compound	functional	remark	conduction offset (film less substrate) [eV]
Ge4As2Te7(0001) (R-3m)/Ba4Ta2O9(0001) (P63/m) interface	r2SCAN+rVV10 with HSE06 band edges	this method missed its lab check	-4.92
Fm-3m PbSe(100) on R-3c AlF3(01-12)	r2SCAN+rVV10 with HSE06 band edges	this method missed its lab check	-1.59
MgO(100) (Fm-3m)/PbS(100) (Fm-3m) interface	r2SCAN+rVV10 with HSE06 band edges	this method missed its lab check	4.56
AgInSe2(101) (I-42d)/Bi2Se3O10(100) (C2/c) interface	r2SCAN+rVV10 with HSE06 band edges	this method missed its lab check	-0.02
BiOI(001) (P4/nmm)/BeO(10-10) (P63mc) interface	r2SCAN+rVV10 with HSE06 band edges	this method missed its lab check	-6.22
PdSe2(001) (Pbca)/BaCu2O2(001) (I41/amd) interface	r2SCAN+rVV10 with HSE06 band edges	-	-1.37
K2Te(111) (Fm-3m)/PbS(100) (Fm-3m) interface	r2SCAN+rVV10 with HSE06 band edges	this method missed its lab check	1.67
MgGeP2(001) (I-42d)/InGaP2(001) (P-4m2) [zincblende (100)] interface	DFT-HSE06	not checked against measurements	0.00
PbTe(110) (Fm-3m)/LaAlO3(110) (Pm-3m) interface	r2SCAN+rVV10 with HSE06 band edges	this method missed its lab check	-1.88
Lu2WO6(001) (P2/c)/PbSe(110) (Fm-3m) interface	r2SCAN+rVV10 with HSE06 band edges	this method missed its lab check	1.25
PbS(111) (Fm-3m)/Ga2O3(0001) (R-3c) interface	r2SCAN+rVV10 with HSE06 band edges	this method missed its lab check	-1.58